Computed values

Q: What does RPBE//r2SCAN+rVV10 give for the etch step (*Si)SiCl3 → *SiCl + SiCl2(g) (SiCl2 leaving; once the site has reacted with 2 Cl2; Ge in place of one of the site's Si neighbours) on Si(100)-(2×1), with one Cl on each dimer atom (1.18 nm² cell) (remark: r2SCAN+rVV10 missed its lab check on barriers; includes the strain of a crowded layer)?
A: The energy barrier is 0.66 eV, the barrier for the reverse step, starting from the adsorbed products is 0.65 eV and the overall activation energy with desorption included, taken as the largest climb from any state to a later one is 0.66 eV.

Task: estimate the optB88-vdW//r2SCAN+rVV10 result for the reaction O-H* + Hf(NMe2)4 → O-Hf(NMe2)3* + HNMe2 (Hf(NMe2)4 = tetrakis(dimethylamido)hafnium) at a full inhibitor layer of 1,3-dimethylimidazol-2-ylidene (bound by IMe + H* → C5H9N2*; 0.8 per nm²) on non-crystalline HfO₂ with 6.7 surface OH groups per square nanometer (1.19 nm² surface unit cell) (remark: not checked against measurements; crowded by its periodic images; one patch of a glass that a learned potential made).
Answer: activation barrier from the adsorbed state 0.14 eV

Q: What does rev-vdW-DF2//r2SCAN+rVV10 give for the reaction O-H* + SiMe3(OMe) → O-SiMe3* + MeOH (SiMe3(OMe) = methoxytrimethylsilane) on methylated amorphous SiO2 (a model of SiOCH), with 2.8 Si-CH3 and 1.4 OH per nm² (1.45 nm² cell) (remark: r2SCAN+rVV10 missed its lab check on barriers; one patch of a glass that a learned potential made; the slab may have a lower form)?
A: The activation barrier from the adsorbed state is 1.36 eV and the transition-state energy relative to the separated reactants is 0.52 eV.

Q: What does RPBE//r2SCAN+rVV10 give for the reaction Si3H8(g) + H* → SiH3* + Si2H6(g) (exchange with a surface group; the molecule's Si atom gives one of its own H atoms to the leaving group, and takes the surface's) at a surface Ge atom next to Si on H-covered Si(001)-2×1 (surface cell area 2.36 nm²) (remark: not checked against measurements)?
A: The activation energy from the adsorbed state is 1.75 eV, the transition-state energy relative to the separated reactants is 2.12 eV, the ΔE‡_rev (adsorbed products) is 1.88 eV and the overall reaction barrier, maximum energy rise from any state to a subsequent state, including product desorption is 2.12 eV.